Calculated properties

At the PET-MAD-S 1.6 (machine-learned potential) level, Al2Cu7Ga2 in P-6m2 (+1% uniaxial deformation along [1-100]) shows a strain-induced change in total energy of 0.658 meV/atom and a uniaxial normal stress (compression negative) of 1.655 GPa.
According to DFT-PBEsol, a sheet of W2Mo2S5Se3 (+2.4% uniaxial strain in its plane, at right angles to a shortest lattice vector) has a strain-induced change in total energy of 6.406 meV/atom and a 2D uniaxial stress σ (positive in tension) of 2.940 N/m.